Simulation summary

Q: What does HISS give for the (100) face of CaNiGe (P4/nmm, no. 129) (6.2 Å film)?
A: The calculated band gap is 0.00 eV.

Task: estimate the HSE06+D3(BJ) result for a free-standing 2D crystal of scandium oxide bromide (Pmmn, no. 59) (1 layer).
Answer: calculated band gap 4.80 eV

Task: estimate the PBEsol result for the (11-20) face of V2IrC (R3m, no. 160) (5.6 Å film).
Answer: calculated band gap 0.00 eV

Task: estimate the LDA result for Cs4CuAg3O4 (Fmm2).
Answer: calculated band gap 1.19 eV